Lu2Si2S7 (C2/m) by r2SCAN -> cell volume per atom 24 Å^3/atom
Mn5Si2Al (I4/mmm) by r2SCAN -> formation energy -0.1 eV atom⁻¹
AuAg4CuSn4 (Pm), (001) biaxial strain, ε = +1% by PBEsol -> lattice constant a 5.981 angstrom, b-axis lattice constant 4.669 angstrom, c-axis length 7.501 angstrom, ρ 9.312 g cm⁻³, average nearest-neighbour interatomic distance 2.767 angstrom, min. Au–1NN distance 2.748 angstrom
Lu3FeO6 (Cmc21), lattice parameters set to La3FeO6 values by HSE06 -> largest atomic spin magnetic moment 4.092 μ_B, optical transition energy (median) 10.13 eV
BiAs7S12 (Pm), (010) biaxial strain, ε = +1.6% by HSE06+D3(BJ) -> calculated lowest direct bandgap 1.711 eV
Mn3Ga2Si (Cmmm), on the lattice of Mn3Al2Si by HSEsol -> net magnetic moment μ 1.8 μB per atom
C6H14Fe2N4O4Te2 (P-1) by rVV10 (remark: doubtful) -> electron effective mass m* 7.09 m_e
Be4ZnTe5 (I-4m2) by WC -> mh* (harmonic average over directions) 0.288 m_e